heavily chlorine-doped InAs (F-43m, 1.1×10²¹ dopant atoms/cm³ on 6.25% of the arsenic sites) (periodic array of neutral dopants, at the undoped r2SCAN+rVV10 lattice, site symmetry mm2, no spin-orbit coupling) was studied in HSE06 on r2SCAN geometries (remark: not checked against measurements; the host is distorted throughout the cell), where its dopant-induced energy shift of the lowest-lying state split from the valence-band edge equals -0.215 eV, its Bloch spectral weight of the lowest level of the split VBM equals 51 %, its shift caused by doping in the second lowest of the levels split from the top of the valence band equals 0.033 eV and its weight of the second-lowest split VBM level in the spectral function equals 27 %.

Within r2SCAN, Ge-site-doped SiGe (F-43m) with 3.7×10²⁰ Cd atoms per cm³ (1.56% of that sublattice) (neutral dopants arranged periodically in an ordered alloy, fixed undoped r2SCAN cell, without spin-orbit interaction) (remark: not checked against measurements; its carriers are neither clearly free nor bound; the valence band edge is ill-defined) is found to have a dopant-induced energy shift of the lowest-lying state split from the valence-band edge of -0.288 eV, a Bloch spectral weight of the lowest level of the split VBM of 37 %, a shift caused by doping in the second lowest of the levels split from the top of the valence band of 0.270 eV and a weight of the second-lowest split VBM level in the spectral function of 61 %.

Within LAK on r2SCAN geometries, heavily cadmium-doped SiGe (F-43m, 1.5×10²¹ dopant atoms/cm³ on 6.25% of the silicon sites) (neutral dopants arranged periodically in an ordered alloy, fixed undoped r2SCAN cell, without spin-orbit interaction) (remark: not checked against measurements; its carriers are neither clearly free nor bound; the valence band edge is ill-defined) is found to have a dopant-induced energy shift of the lowest-lying state split from the valence-band edge of -0.695 eV, a Bloch spectral weight of the lowest level of the split VBM of 29 %, a shift caused by doping in the second lowest of the levels split from the top of the valence band of 0.576 eV and a weight of the second-lowest split VBM level in the spectral function of 67 %.

Within r2SCAN, diamond-structure Ge (Fd-3m) in which Cd replaces 1.56% of the atoms (N_Cd = 6.8×10²⁰ cm⁻³) (neutral dopants arranged periodically, fixed undoped r2SCAN cell, without spin-orbit interaction, Ec evaluated at L) (remark: not checked against measurements) is found to have a dopant-induced energy shift of the lowest-lying state split from the valence-band edge of -0.655 eV, a Bloch spectral weight of the lowest level of the split VBM of 18 %, a shift caused by doping in the second lowest of the levels split from the top of the valence band of 0.275 eV and a weight of the second-lowest split VBM level in the spectral function of 80 %.

Within HSE06 on r2SCAN geometries, B-site-doped BP (F-43m) with 6.7×10²⁰ Mg atoms per cm³ (1.56% of that sublattice) (non-SOC calculation, ordered array of neutral impurities, host at its undoped r2SCAN lattice constants) (remark: not checked against measurements; its carriers are neither clearly free nor bound; the valence band edge is ill-defined) is found to have a dopant-induced energy shift of the lowest-lying state split from the valence-band edge of -0.406 eV, a Bloch spectral weight of the lowest level of the split VBM of 37 %, a shift caused by doping in the second lowest of the levels split from the top of the valence band of 0.323 eV and a weight of the second-lowest split VBM level in the spectral function of 61 %.

ZnO (P63mc) with Sc on 1.39% of the Zn sites (5.9×10²⁰ cm⁻³) (periodic array of neutral dopants, at the undoped r2SCAN lattice, no spin-orbit coupling) was studied in TASK on r2SCAN geometries (remark: not checked against measurements), where its dopant-induced energy shift of the lowest-lying state split from the valence-band edge equals -0.280 eV, its Bloch spectral weight of the lowest level of the split VBM equals 11 %, its shift caused by doping in the second lowest of the levels split from the top of the valence band equals 0.014 eV and its weight of the second-lowest split VBM level in the spectral function equals 84 %.

Within r2SCAN, InGaZnO₄ (space group R3m) doped with 1.4×10²¹ cm⁻³ As on 11.1% of the Zn sites (layer-segregated Ga–Zn crystal, periodic neutral dopants, host r2SCAN lattice, Wyckoff site symmetry 1, SOC off) (remark: not checked against measurements; another form is close in energy, and other methods may prefer it) is found to have a dopant-induced energy shift of the lowest-lying state split from the valence-band edge of -0.280 eV, a Bloch spectral weight of the lowest level of the split VBM of 12 %, a shift caused by doping in the second lowest of the levels split from the top of the valence band of -0.047 eV, a weight of the second-lowest split VBM level in the spectral function of 32 %, a doping shift of the third-lowest level of the split valence-band edge of 0.079 eV and a spectral weight of the third-lowest level into which the valence band edge splits of 22 %.

gallium-doped diamond (Fd-3m, 1.56% of C sites substituted, 2.8×10²¹ cm⁻³) (non-SOC calculation, ordered array of neutral impurities, host at its undoped r2SCAN lattice constants) was studied in TASK on r2SCAN geometries (remark: not checked against measurements; its carriers are neither clearly free nor bound; the valence band edge is ill-defined), where its dopant-induced energy shift of the lowest-lying state split from the valence-band edge equals -1.171 eV, its Bloch spectral weight of the lowest level of the split VBM equals 29 %, its shift caused by doping in the second lowest of the levels split from the top of the valence band equals 0.657 eV and its weight of the second-lowest split VBM level in the spectral function equals 67 %.